{"compound": "Cs2PtF4Cl2", "space_group": "I4/mmm", "method": "r2SCAN", "harmonic mean of the directional hole effective masses [m_0]": 2.467}
{"compound": "Cs3TlK4S4", "space_group": "Pm", "method": "PBEsol", "remark": "doubtful", "harmonic mean of the directional hole effective masses [m_0]": 1.783}
{"compound": "NaSnF2Br", "space_group": "P2_1/m", "method": "HSE06", "harmonic mean of the directional hole effective masses [m_0]": 1.306}
{"compound": "stannite-type Cu2ZnSnS4", "method": "TASK", "harmonic mean of the directional hole effective masses [m_0]": 0.384}
{"compound": "ordered InTa0.5Nb0.5O4", "space_group": "P2", "method": "PBEsol", "harmonic mean of the directional hole effective masses [m_0]": 1.978, "G_VRH [GPa]": 68.29, "Hill Young's modulus E_H [GPa]": 181.6, "highest Gamma-point phonon wavenumber of the calculated cell [1/cm]": 798.6, "ΔH_mix relative to InTaO4 (P2/c) and InNbO4 (P2/c) [meV per atom]": -0.050, "VRH Poisson's ratio": 0.330}
{"compound": "HfTeSe4", "space_group": "P2/m", "system": "atomically thin sheet, 2 layers", "method": "LAK", "harmonic mean of the directional hole effective masses [m_0]": 0.356}
{"compound": "Ge2Bi3SbTe8", "space_group": "Pm", "method": "r²SCAN+rVV10", "harmonic mean of the directional hole effective masses [m_0]": 0.143, "ΔH_mix relative to GeBi2Te4 (R-3m) and GeSb2Te4 (R-3m) [meV per atom]": 0.445}
{"compound": "Sr2TeSe5", "space_group": "Cmm2", "method": "AM05", "harmonic mean of the directional hole effective masses [m_0]": 0.426, "ΔH_mix relative to SrTe3 (P-421m) and SrSe3 (P-421m) [meV per atom]": -34.88}
{"compound": "FrZnI3", "space_group": "Cmc2_1", "method": "PBEsol", "harmonic mean of the directional hole effective masses [m_0]": 0.664, "G_VRH [GPa]": 4.33, "Hill Young's modulus E_H [GPa]": 11.02, "VRH Poisson's ratio": 0.271, "polycrystalline longitudinal sound velocity [km s⁻¹]": 1.625}
{"compound": "Ba2CaGa2P4", "space_group": "C2/m", "method": "TASK", "remark": "doubtful", "harmonic mean of the directional hole effective masses [m_0]": 0.897}
{"compound": "Cs4RbCuSb2", "space_group": "R-3m", "method": "LDA", "harmonic mean of the directional hole effective masses [m_0]": 0.917}
{"compound": "Ag2HgSI2", "space_group": "Cmc21", "method": "PBEsol", "remark": "doubtful: two programs disagree under PBEsol", "harmonic mean of the directional hole effective masses [m_0]": 1.330}
{"compound": "CuAgB2Se4", "space_group": "I-4", "method": "PBEsol", "remark": "doubtful", "harmonic mean of the directional hole effective masses [m_0]": 0.474}
{"compound": "Y4CuAg3Se8", "space_group": "P3m1", "method": "PBEsol", "harmonic mean of the directional hole effective masses [m_0]": 0.399, "ΔH_mix relative to YCuSe2 (P3m1) and YAgSe2 (P3m1) [meV per atom]": 4.724}
{"compound": "HfP2O6Cl2", "space_group": "P-3m1", "method": "MS2", "harmonic mean of the directional hole effective masses [m_0]": 4.733}
{"compound": "HfPt2S3Se3", "space_group": "Cm", "method": "r²SCAN+D3(BJ)", "harmonic mean of the directional hole effective masses [m_0]": 0.381}